{"formula": "3C-SiC", "case": "Rh_C, defect charge of +1", "xc": "hybrid DFT (HSE06)", "remark": "from a small supercell, whose images affect the defect strongly", "isotropic on-site force constant of Rh [eV/Å²]": 22.6}
{"formula": "GaN", "case": "Rh_Ga, defect charge of +2", "xc": "hybrid DFT (HSE06)", "remark": "from a small supercell, whose images affect the defect strongly", "on-site IFC of Rh (softest axis) [eV/Å²]": 19.8, "on-site IFC of Rh (intermediate axis) [eV/Å²]": 22.4, "on-site IFC of Rh (stiffest axis) [eV/Å²]": 22.4}